According to HSE06, Al on C's site next to Mg on C's site in C (space group Fd-3m) (charge +1, spin 1, about C3v symmetry, nucleus: C with 4 C at 1.49 to 1.55 Å, 1.49 Å from the atom with the most spin, mean of 3 alike) has a principal ¹³C hyperfine value (smallest in size) of -6.62 MHz, a principal ¹³C hyperfine value (middle in size) of -8.68 MHz, a principal ¹³C hyperfine value (largest in size) of -9.19 MHz and a core-polarization part of the isotropic ¹³C hyperfine coupling of 0.57 MHz.

According to HSE06, a substitutional W impurity at the Si site (W$_{\mathrm{Si}}$) in 3C-SiC (3C polytype, charge +1, spin 1/2, about D2d symmetry, nucleus: C with 4 Si at 1.88 to 1.89 Å, 3.63 Å from the atom with the most spin, mean of 4 alike) has a principal ¹³C hyperfine value (smallest in size) of -0.27 MHz, a principal ¹³C hyperfine value (middle in size) of -0.96 MHz, a principal ¹³C hyperfine value (largest in size) of -1.13 MHz and a core-polarization part of the isotropic ¹³C hyperfine coupling of 0.08 MHz.